According to r²SCAN molecular dynamics, the recoil ejection of H from the surface of (110) face of germanium with one hydrogen atom bonded to each outermost atom (outermost H atom with 1 H-Ge bond to the surface, 3.397 eV recoil along the outward surface normal, 1.36 nm² cell, 0 K, single trajectory) has an atomic-sphere-projected spin magnetic moment of the hydrogen at 2.21 fs into the trajectory of 0.00 μ_B, an atomic-sphere-projected spin magnetic moment of the hydrogen at 4.99 fs into the trajectory of 0.00 μ_B, an atomic-sphere-projected spin magnetic moment of the hydrogen at 8.91 fs into the trajectory of 0.31 μ_B and an atomic-sphere-projected spin magnetic moment of the hydrogen at 14.12 fs into the trajectory of 0.35 μ_B.